Calculated properties

crystal & symmetry & method & ΔH_f [eV atom⁻¹] \\
\hline
KBTiO4 & I-4 & r2SCAN meta-GGA & -2.8 \\
Hf7Ir & I4/mmm & r2SCAN meta-GGA & -0.1 \\